Simulation summary

r2SCAN meta-GGA run on As2K2O6Pu (C2/m) finished: μ_0M = 0.22 T
r2SCAN meta-GGA run on Ti4Mn5Al (P4/mmm) finished: Ti 3d projected DOS at the Fermi level (states/eV per Ti atom) = 0.66, Mn 3d projected DOS at the Fermi level (states/eV per Mn atom) = 0.82, Al 3p projected DOS at the Fermi level (states/eV per Al atom) = 0.21
r2SCAN meta-GGA run on Ca2HfS5Zn (Cmc21) finished: shortest Zn–S bond length = 2.25 Å, shortest Hf–S bond length = 2.48 Å, shortest Ca–S bond length = 2.81 Å
r2SCAN meta-GGA run on Cr2TiW (Fm-3m) finished: R at λ = 450 nm = 58 %, R at λ = 550 nm = 57 %, R at λ = 633 nm = 54 %, R at λ = 650 nm = 53 %
r2SCAN meta-GGA run on monoclinic F6KRb2Y finished: V/N = 19.7 Å³ per atom
r2SCAN meta-GGA run on copper metaphosphate (C2/c) finished: VB1–VB2 splitting in the spin channel of the VBM = 0.56 eV
r2SCAN meta-GGA run on AlPt9Y2 (Cmmm) (remark: metallic, and in good metals electrons carry most of the heat) finished: bulk-to-shear modulus ratio = 2.73, longitudinal wave speed c_L = 4.37 km/s, shear wave velocity = 2.17 km/s, mean sound speed = 2.43 km/s, T_D = 277 K, minimum lattice thermal conductivity κ_min = 0.71 W m⁻¹ K⁻¹
r2SCAN meta-GGA run on Mg2O4Pd (Imma) finished: 44 component of the elastic stiffness tensor in Voigt notation = 83.4 GPa, 55 component of the elastic stiffness tensor in Voigt notation = 75.4 GPa, 66 component of the elastic stiffness tensor in Voigt notation = 42.3 GPa